Calculated properties

PBE phonon scattering with HSE06-matched bands in an energy-diffusion equation run on 1.5 µm Al3InP4 film with a doping density of 2 × 10^15 cm^-3 finished: electrons' drift velocity at breakdown = 0.663 10⁷ cm/s
PBE electron-phonon scattering with PBE bands corrected to HSE06, in an energy-diffusion equation run on 10-µm-thick 4H-GaN layer with a doping concentration of 2 × 10¹⁵ cm⁻³ finished: electrons' drift velocity at breakdown = 0.972 10⁷ cm/s
PBE electron-phonon scattering with PBE bands corrected to HSE06, in an energy-diffusion equation run on 2H-BN (thickness 9 µm, doping 2e15 cm⁻³) finished: electrons' drift velocity at breakdown = 1.47 10⁷ cm/s
PBE phonon scattering with HSE06-matched bands in an energy-diffusion equation run on 0.7 µm AlAs film with a doping density of 1 × 10^15 cm^-3 finished: electrons' drift velocity at breakdown = 0.659 10⁷ cm/s
PBE phonon scattering with HSE06-matched bands in an energy-diffusion equation run on 0.6 µm Al3GaAs4 film with a doping density of 1 × 10^15 cm^-3 finished: electrons' drift velocity at breakdown = 0.574 10⁷ cm/s
PBE electron-phonon scattering with PBE bands corrected to HSE06, in an energy-diffusion equation run on 20 um 3C-Ga3InN4 with 2E15/cm3 doping finished: electrons' drift velocity at breakdown = 1.03 10⁷ cm/s
PBE electron-phonon scattering with PBE bands corrected to HSE06, in an energy-diffusion equation run on 20 µm of 3C-BP, doped to 2e15 cm⁻³ finished: electrons' drift velocity at breakdown = 1.34 10⁷ cm/s
PBE phonon scattering with HSE06-matched bands in an energy-diffusion equation run on 1.6 µm GaP film with a doping density of 1 × 10^15 cm^-3 finished: electrons' drift velocity at breakdown = 0.732 10⁷ cm/s
PBE phonon scattering with HSE06-matched bands in an energy-diffusion equation run on 0.64 µm Ga4As3P film with a doping density of 1 × 10^15 cm^-3 finished: electrons' drift velocity at breakdown = 0.559 10⁷ cm/s
PBE phonon scattering with HSE06-matched bands in an energy-diffusion equation run on 0.5 µm In4AsP3 film with a doping density of 1 × 10^15 cm^-3 finished: electrons' drift velocity at breakdown = 0.504 10⁷ cm/s